First-principles data

- CoSi₂ (Fm-3m, no. 225), C atoms dispersed at random in the lattice interstices, 2.9 per 100 lattice sites, begun near sites of Co, with those atoms pushed between the sites instead, atoms at rest, averaged over directions: LDA + Kubo-Greenwood on PBEsol geometries (remark: not checked against measurements) ρ_res 90.1 μΩ·cm, concentration-normalised residual resistivity of the defects 31 μΩ cm per % of sites